Computed values

compound & space group & case & theory & remark & result \\
\hline
clean rutile SnO$_2$(110) & - & reaction Hf(NMe2)4 → Hf(NMe2)3* + NMe2* (dissociative adsorption), A = 1.29 nm² per surface cell & RPBE//r2SCAN+rVV10 & not checked against measurements; charge probably enters the slab's conduction band, so it's sensitive to the k-mesh and method; sensitive to the slab's thickness & energy of reaction from isolated reactants to product, at the best site identified -1.15 eV \\
reaction Al(EtCp)(CH3)* → Al(CH3)* + (EtCp)* on Al-terminated Ni2Al3(10-11) & - & - & harmonic transition-state theory on RPBE//rev-vdW-DF2 & an adsorbate's ring lies on the surface, and has nearly left its metal & log10 of the forward rate constant in s⁻¹ at 200 °C 11.5; log10 of the forward rate constant in s⁻¹ at 300 °C 11.7; log10 of the forward rate constant in s⁻¹ at 400 °C 11.9 \\
gaseous Ir(CH3C(O)O)F5 & - & - & ωB97X-D3(BJ) & - & dipole moment μ 8.10 D \\
amorphous In-Zn mixed oxide with a molar In-to-Zn ratio of 2:1 & - & O atom (bonded to 1 In and 3 Zn at 1.99 to 2.14 Å), defect-free, melt-quenched sample 4 & r²SCAN & such values missed their lab check; a learned potential made the glass & ¹⁷O QCC (C_Q) 5.49 MHz; asymmetry parameter η of the electric field gradient tensor 0.17 \\
amorphous SiO2 of low density & - & reaction Si-O + NH3 → Si-NH2 + H-O of one molecule with one Si-O bond, at one 1.63 Å bond picked as typical, with the attacked Si bonded to 4 O, and the leaving O to 2 Si at an angle of 127° to the bond & r2SCAN+rVV10 & this method missed its lab check on reaction energies; the glass is a bond-switching model & product-state energy with the free molecule plus empty glass as the zero of energy (negative = more stable) 0.78 eV \\
ordered Hf$_{0.5}$Zr$_{0.5}$O$_2$ & P2$_1$ & Rh$_{Zr}$, ordered phase of the alloy & HSE06 & less sure for a partly filled d or f shell; the host's gap may be too narrow & (+1/0) level relative to the valence band maximum 1.12 eV; (+1/0) level's depth below the conduction band minimum 4.62 eV; (0/-1) level relative to the valence band maximum 1.91 eV; (0/-1) level's depth below the conduction band minimum 3.83 eV; (-1/-2) level relative to the valence band maximum 3.60 eV; (-1/-2) level's depth below the conduction band minimum 2.13 eV \\
Al$_7$BN$_8$ & Cm & W$_{i}$, atomically ordered alloy, growth limit most favourable to defect formation, tungsten chemical potential of 0 eV measured from the element & r2SCAN with HSE06 band edges & a lower state may be missing; not checked against measurements & energy of formation for net charge +2 with the electron chemical potential at the VBM 0.67 eV; energy of formation for net charge +1 with the electron chemical potential at the VBM 2.46 eV; energy of formation for net charge 0 with the electron chemical potential at the VBM 4.85 eV; energy of formation for net charge -1 with the electron chemical potential at the VBM 9.35 eV; energy of formation for net charge -2 with the electron chemical potential at the VBM 14.13 eV; energy of formation for net charge -3 with the electron chemical potential at the VBM 19.37 eV \\
aqueous reaction of the H$_2$PO$_4$⁻ ion with Ti(OH)$_3$-NHTi(OH)$_3$ (a model cluster for the oxidised surface of titanium nitride) that breaks the Ti–N bond & - & microsolvated by 3 extra waters, 1 mol/L etchant, metal binds the entering ligand first & ωB97M-V/SMD//B3LYP-D4 & this method missed its lab check; includes the metal's uptake of water; the metal may hold too few waters; forms with a further bridge, which can be much lower, were left out & ΔG of the reactant complex vs. separated reactants (25 °C) -34.9 kJ mol⁻¹; Gibbs free energy of the first transition state (Ti-O bond formation) relative to the separated reactants at 25 °C -21.9 kJ mol⁻¹; relative free energy ΔG of IM1 at 25 °C (bond still intact, new ligand other than water at the metal centre, separated reactants taken as zero) -71.5 kJ mol⁻¹; ΔG(separated reactants → transition state 2) for forming the Ti–O bond at 25 °C -35.2 kJ mol⁻¹; Gibbs energy of the 2nd intermediate with respect to the infinitely separated reactants at 25 °C (bond retained, new group other than water coordinated to the metal) -66.7 kJ mol⁻¹; ΔG(TS3, Ti–N cleavage) vs. separated reactants at 25 °C -37.6 kJ mol⁻¹ \\
substitutional F on the O site in amorphous Ga-Zn-O (Ga:Zn = 1:2) & - & at an O position whose bonds measured 1.86 and 1.88 Å to Ga and 1.96 Å to Zn before the defect was introduced & HISS & a learned potential made the glass; not checked against measurements; one site in one model & Fermi level, counted upwards from the conduction band minimum, at which the ion takes two electrons and parts into a neutral O vacancy and a distant ion (charge +1) -0.12 eV \\
Si$_2$Cl$_6$(ad) → 2 SiCl$_3$(ad) on Si-terminated CoSi$_2$(111), precovered with 8.1 Cl per nm² & - & in-plane cell area 1.12 nm² & optB88-vdW//rev-vdW-DF2 & the same calculation in rev-vdW-DF2 missed its lab check on clean surfaces' barriers; the barrier may be too high, as the path starts above the reactants' lowest state; the layer rearranges into a higher form than its reference, and a lower one may exist; only an estimate, as no saddle converged; further bonds break past the saddle & E$_a$,app (from the gas-phase reactant) 5.38 eV \\
clean TiN(100) surface & - & surface Ti atom (bonded to H and 5 N; level with the adsorbate-free surface's top heavy atom) beside reacted BuPO3H2 (split into C4H10O3P (on Ti) and H (on Ti)), at a coverage of 0.56/nm² & r2SCAN+rVV10 & other products may be lower & length of the Ti–H bond 1.81 Å; shortest Ti–N bond length 2.10 Å; Ti-N bond length (max) 2.15 Å \\
orthorhombic Hf0.5Zr0.5O2(100) on amorphous SiO2 & - & O atom (bonded to 2 Si at 1.62 Å with an angle of 116°; 3.7 Å from the defect's centre; 1.7 Å into the amorphous SiO2 from the interface) at an O vacancy (charge +2; 0.6 Å into the amorphous SiO2 from the interface) in a stack & HSE06 & one small model of the interface; the alloy is an ordered stand-in; includes a wider rearrangement of the stack; atoms move off their sites & net charge on O from ground-state IAO population analysis -0.90 e \\
Si(110) with an overlayer of SiO$_2$ & - & Si atom (bonded to 3 O at 1.61 to 1.63 Å and 1 Si at 2.32 Å; bonded to the added O; 1.3 Å into the amorphous SiO2 from the interface) at a Si dangling bond (backed by two O and one Si) with added OH (charge 0; 1.6 Å into the amorphous SiO2 from the interface) in a stack & PBEsol ΔSCF on HSE06 geometries & atoms' shifts narrowly missed their lab check; one small model of the interface; the frozen core made Si's shifts 12% too large in test molecules; includes this model's interface dipole & BE(Si 2p) − mean BE(Si 2p inside defect-free Si) 2.11 eV; initial-state (IS) core-level shift ΔE$_{IS}$ of Si 2p, with the mean binding energy inside the defect-free silicon taken as zero 0.78 eV; final-state contribution to the Si 2p core-level shift relative to the mean line inside defect-free Si 1.33 eV \\
monoclinic hafnium oxide & P2$_1$/c & (Ti$_{Hf}$ + C$_{O}$) complex, charge +1, spin 1/2, on the O site with 3 Hf at a mean 2.08 Å, about C1 symmetry, nucleus: Hf with 6 O at 2.03 to 2.24 Å and 1 C at 2.68 Å, 2.68 Å from the atom with the most spin & PBEsol on HSE06 geometries & hardly checked against measurements for such a metal; this charge is never the stable one; the isotropic part lacks core polarization & isotropic hyperfine coupling constant of ¹⁷⁷Hf 9.90 MHz; dipolar ¹⁷⁷Hf hyperfine coupling constant T (A∥ = a$_{iso}$ + 2T) 1.51 MHz \\
adsorbate-free β-phase Ga$_2$O$_3$(010) & - & ordered monolayer of the alcohol C18H38O (R-OH → RO* + H*, R = octadecyl, H* on a surface anion), 2-molecule cell, 2.91 molecules/nm² & optB88-vdW on rev-vdW-DF2 geometries & this kind of calculation missed its lab check; such changes were mostly too negative & work function change upon coating (vacuum level shift, no band bending) -1.41 eV \\
bare Pt(111) & - & band of the Mo-O stretch of O bonded to Mo and Pt (one mode per cell) at the reacting site after the step MoO2Cl2 → MoO2Cl* + Cl*, 1.1 nm² cell & rev-vdW-DF2 & the product may have lower forms & average length of the bonds undergoing the stretching vibration 1.776 Å \\
CaF2 & Fm-3m & O on F's site next to O on F's site, charge +2, Cs but nearly C2v symmetry & HSE06 at r2SCAN's lattice & - & bond length r(O–O) in the defect center 1.200 Å \\
clean MgO(100) surface & - & surface Mg atom (bonded to 3 O, and to F of the adsorbate; 0.6 Å above the adsorbate-free surface's top heavy atom) beside reacted XeF2 (split into Xe (with no bond to the surface) and 2 × F (on Mg)), at a coverage of 0.71/nm² & r2SCAN+rVV10 & other products may be lower & shortest Mg–O bond length 1.97 Å; Mg-O bond length (max) 2.10 Å; bond length between surface Mg and adsorbate F 1.96 Å \\
C6H6 adsorbed on Si-terminated Mo3Si(110) precovered with 17.7 Si per nm² & - & 1.35 nm² cell & optB88-vdW//rev-vdW-DF2 & the same calculation in rev-vdW-DF2 missed its lab check on clean surfaces; the search may have missed a lower arrangement of the layer & energy of adsorption (negative = exothermic) -0.75 eV; adsorption energy relative to that on the clean surface (positive = destabilized) -0.13 eV \\
cubic gallium phosphide & - & Pt$_{Ga}$, defect charge +1, total spin 1, approximate point group Cs & r2SCAN on HSE06 geometries & the ground state is unsure & net spin magnetization summed over all Ga sites 0.26 electrons; net spin magnetization summed over all P sites 1.17 electrons; net spin magnetization summed over all Pt sites 0.57 electrons \\
amorphous In-Ga mixed oxide with a molar In-to-Ga ratio of 3:1 & - & In atom (bonded to 4 O at 2.03 to 2.08 Å), defect-free, melt-quenched sample 7 & HSE06 on r2SCAN geometries & such values missed their lab check, which had only other elements; a learned potential made the glass & quadrupole coupling constant C_Q of ¹¹⁵In -256 MHz \\
H segregated to the coincidence interface between Cu(111) and Al-terminated wurtzite AlN(0001) & - & areal solute density 1/0.72 nm⁻², commensurate 13:9 surface cells, θ = 13.9°, ε(AlN) = -2.2%, -2.2% & r²SCAN & this method missed its lab check; an idealized interface, with no sites tried inside the AlN; the conductor would break within itself first; includes a transfer of charge that parted faces wouldn't have & solute-induced change in the work of separation per solute atom in the Rice-Wang model, solute on the AlN side after fracture (negative = embrittling) -1.19 eV; change in Griffith work of interfacial separation due to the solute, per unit area, solute on the AlN free surface after cleavage -0.26 J m-2 \\
amorphous In-Ga mixed oxide with a molar In-to-Ga ratio of 2:1 & - & In atom (bonded to 6 O at 2.13 to 2.25 Å) (the higher in coupling of 2 such), defect-free, melt-quenched sample 4 & r²SCAN & such values missed their lab check, which had only other elements; a learned potential made the glass; the sign means little, as η is near 1 & quadrupole coupling constant C_Q of ¹¹⁵In 60 MHz; asymmetry parameter η of the electric field gradient tensor 0.96 \\
O vacancy in amorphous In–Ga–Sn–O with a cation ratio In:Ga:Sn of 4:1:1 & - & O site with 2 In + 1 Ga neighbours, averaged over 3 sites & HSE06 & a learned potential made the glass; probably too shallow; leaves out levels buried in the valence band; some of its traps are shallow in r2SCAN, and may ionise in a larger cell & E$_d$ − E$_C$ (filled KS defect level), q = 0 -1.34 eV \\
substitutional C_N in an a-HfO$_2$/a-SiO$_2$ stack between TiN(001) electrodes with an O excess of 1.7 nm⁻² & - & in the electrode's outer plane at interface 1 (with the amorphous HfO2), at a site bonded to 5 Ti, 8.6×10¹³ per cm² & LAK & one site in one model; not checked against measurements & E^f(E$_F$ = E$_F$,electrode) with atomic chemical potentials μ from graphite and molecular N$_2$ 2.20 eV \\
O interstitial near the amorphous Al$_2$O$_3$/amorphous InGa$_3$Zn$_2$O$_8$ interface & - & in a-InGa$_3$Zn$_2$O$_8$, 4.4 Å from interface 1, nearest neighbours 1 In + 2 O (q = +2) and 1 Ga + 1 In + 1 Zn (q = -2) & HSE06 & one site in one model; the defect moves or rebonds away from this site; its depth differs with its charge; this method missed its lab check & isotropic 17O hyperfine parameter at the most spin-polarized atom in charge state -1 -46.9 MHz \\
amorphous In-Ga-Zn oxide (In:Ga:Zn = 1:4:1) & - & O atom (bonded to 1 In and 2 Ga; 3.15 Å from the defect) at interstitial H (charge +1; as a hydroxyl; nearest metals Zn at 2.4 Å, Ga at 2.6 Å, In at 2.7 Å, Ga at 2.9 Å and Ga at 3.3 Å) & LAK on r2SCAN geometries & such values missed their lab check; a learned potential made the glass & ¹⁷O QCC (C_Q) 4.80 MHz \\
gas-phase reaction MoCp2 + Si(OH)(CH3)(OSiH3)2 → MoH(OSi(CH3)(OSiH3)2)Cp2 & - & second reactant: a molecular model of a silanol beside a methyl; surface modeled: a low-k organosilicate & ωB97M-V//ωB97X-D3(BJ) & not checked against measurements & enthalpic barrier at 298 K from infinitely separated reactants along the singlet reaction path 24.3 kJ mol⁻¹ \\
conversion of surface-bound CH$_3$OH to surface-bound CH$_2$OH and one H adatom on Ru(0001) with acac preadsorbed at an areal density of 2.5 nm⁻² & - & 1.59 nm² cell, acac: acetylacetonate & harmonic transition-state theory on optB88-vdW//rev-vdW-DF2 & the same calculation in rev-vdW-DF2 missed its lab check on clean surfaces' barriers; the barrier may be too high, as the path starts above the reactants' lowest state & log10 of the forward rate constant in s⁻¹ at 200 °C 2.4; log10 of the forward rate constant in s⁻¹ at 300 °C 4.1; log10 of the forward rate constant in s⁻¹ at 400 °C 5.3; log10 k$_b$ (s⁻¹ per site, unit coverages) at 300 °C 3.4; log10 of the reactive sticking probability at 300 °C, assuming no blocking by the layer -5.6 \\
monolayer α-In$_2$Se$_3$-type AlGaTe$_3$ whose planes run Te, Al, Te, Ga, Te from the bottom & - & the polar form is the one with its fourfold metal below, lowest form kept from a search in a 1×1 cell, on the polar form's lattice, space group Cm & r2SCAN+rVV10 & not checked against measurements; the polar form is unstable; only roughly relaxed, and may have returned to the polar or another known form & magnitude of the vacuum-level offset between its two sides 0.57 V; vertical distance between the topmost and bottommost atoms 6.86 Å \\
the reaction HCOOH* → HCOO* + H* on Mo(110) precovered with 1.1 PhMe per nm² & - & 1.75 nm² cell & harmonic transition-state theory on optB88-vdW//rev-vdW-DF2 & the same calculation in rev-vdW-DF2 missed its lab check on clean surfaces' barriers & log10 of the forward rate constant in s⁻¹ at 200 °C 8.3; log10 of the forward rate constant in s⁻¹ at 300 °C 9.2; log10 of the forward rate constant in s⁻¹ at 400 °C 9.8; log10 k$_b$ (s⁻¹ per site, unit coverages) at 300 °C -2.2 \\
the reaction Ir(CH2CHCHCH2)(Cp)* → Ir(Cp)* + CH2CHCHCH2* on Ir(100) & - & - & optB88-vdW//rev-vdW-DF2 & this method puts whole depositions too far uphill & Δ$_r$E for separately adsorbed species -4.33 eV \\